Computed values

amorphous Al2O3 with 7.2 OH per nm², reaction [C5H7O2]* + Ru(EtCp)2 → EtCp* + [C5H7O2]Ru(EtCp)* (Ru(EtCp)2 = bis(ethylcyclopentadienyl)ruthenium) at a full inhibitor layer of acetylacetone (enol) (bound by Hacac + OH* → C5H7O2* + H2O; 3.6 per nm²), 1.11 nm² cell, gas at 10 Pa; transition-state theory on optB88-vdW//r²SCAN+rVV10 (remark: not checked against measurements; a surface atom is drawn up, over an unknown barrier; crowded by its periodic images; from a constrained structure, not a true saddle; one patch of a glass that a learned potential made; the final products' energy is unknown; the slab has a lower form; with estimated vibrations); log10(r_net / s⁻¹) per site at 150 °C, competing reactions neglected: -39.6; log10(r_net / s⁻¹) per site at 250 °C, competing reactions neglected: -32.5; log10(r_net / s⁻¹) per site at 350 °C, competing reactions neglected: -27.7